Calculated properties

1. Al2S3 (space group R-3c), neutral S interstitial, 30-atom cell, S-rich: DFT-LDA (remark: doubtful: it includes the strain energy of another functional's geometry) formation enthalpy 2.35 eV
2. trigonal VMg₂Br₆ (space group P3̄1m), Zn incorporated on the Mg sublattice (Zn_{Mg}), sublattice concentration 1/6: BLYP (remark: doubtful: it includes the strain energy of another functional's geometry) substitution energy 2.27 eV
3. monoclinic Ga₄SeS₃ (space group Cm), two-dimensional (2D) nanosheet, 1-layer-thick film: PBE0@PBE (remark: doubtful) ionization energy 7.01 eV
4. Ba3Sn2RuO9 (space group P-3m1): SevenNet-0 (machine-learned potential) cell volume per atom 14.4 Å³/atom
5. CeAsS (space group P4/nmm), (100) surface, 5.9 Å film: r²SCAN mean density of states in a window of roughly ±0.2 eV centred on E_F 0.935 states/eV per atom, spin polarization near the Fermi level 69.93 %, highest spin moment of any atom 0.665 μB
6. monoclinic AlBP₂ (space group Cm): r²SCAN density of states at the Fermi energy 0.131 states/eV per atom
7. monoclinic GeSi₃ (space group Pm), P incorporated on the Si sublattice (PSi) (site 2 of 9), sublattice concentration 1/18: DFT-LDA (remark: doubtful: it includes the strain energy of another functional's geometry) substitution energy 0.17 eV
8. tetragonal gallium orthoniobate (GaNbO₄) (space group I4̄m2), (100)-oriented surface, slab thickness = 5.7 Å: GGA-PBEsol average nearest-neighbor distance 1.885 Å, film thickness measured between the outermost atomic centers 4.699 Å, minimum distance between any two atoms 1.815 Å
9. PdSn, (100) film, about 9 Å thick, with Si for the outermost Sn: GGA-PBE average nearest-neighbor distance 2.575 Å, vertical height h between the lowest and highest atoms 7.514 Å, distance from a substituted site to the nearest host atom in the film 2.443 Å
10. beta-gallium mononitride, (110)-oriented surface, slab thickness = 7.9 Å: PBE0@PBE electron affinity 3.55 eV; vs lab value: GaN (wurtzite, P63mc): electron affinity 4.1 eV (298 K)
11. AlB3N2P2 (space group Cm): GGA-PBEsol cell volume per atom 10.0 Å³/atom
12. monoclinic PtHfSe₃Te (space group Pm): r2SCAN+D3(BJ) avg. interlayer spacing 6.141 Å
13. rhombohedral SnGe (space group R3̄m): DFT-LDA cell volume per atom 27.2 Å³/atom
14. HfSiC2 (space group P3m1), (11-20) surface, 8.4 Å film: WC (remark: doubtful: it includes the strain energy of another functional's geometry) E_surf 1.63 J/m2
15. Mn3Fe3SbP2 (space group P-6): r²SCAN ΔE_f -0.31 eV atom⁻¹
16. D019 Co₃Mo, (0001)-oriented surface, slab thickness = 8.2 Å: GGA-PBEsol (remark: doubtful: it includes the strain energy of another functional's geometry) E_surf 3.03 J/m2
17. SnPt, (101̄0) surface slab, ~7 Å thick, outermost Sn replaced by In: optB88-vdW work function φ 3.88 eV
18. Au₃Pd₂, (100) surface slab, film thickness ~8 Å, {211}-oriented with respect to the parent cubic axes, Co in place of the outermost Pd: GGA-PBEsol average nearest-neighbor distance 2.639 Å, vertical height h between the lowest and highest atoms 6.543 Å, distance from a substituted site to the nearest host atom in the film 2.538 Å
19. paraguanajuatite (bismuth triselenide), two-dimensional (2D) nanosheet, 3 layers thick: r2SCAN+D4 electron affinity 5.04 eV
20. corundum-type In2O3 (space group R-3c), (0001) surface, 7.2 Å film: GGA-PBEsol ionization energy 6.81 eV; vs lab value: In2O3 (Ia-3): ionisation energy 8.15 eV
21. B-tantalum(V) oxide (space group C2/c), N incorporated on the O sublattice (NO) (site 1 of 3), x_N = 5%: GGA-PBEsol M_tot per cell 1 μB, highest spin moment of any atom 0.458 μB
22. m-hafnium dioxide, (001)-oriented surface, slab thickness = 5.2 Å: MACE-MPA-0 (machine-learned potential) E_surf 0.98 J/m2
23. rhombohedral ZnMgO₂ (space group R3̄m), neutral Mg vacancy (VMg), 32-atom supercell: GGA-PBE (remark: doubtful: the moment doesn't fit the electron count, so bands are partly filled on this k-mesh) M_tot per cell 0.588 μB, highest spin moment of any atom 0.100 μB
24. Sn2Ge3Si3 (space group P1), Sb substituting for Ge (site 2 of 6), 1 in 12: GGA-PBE (remark: doubtful: it includes the strain energy of another functional's geometry) substitution energy 0.58 eV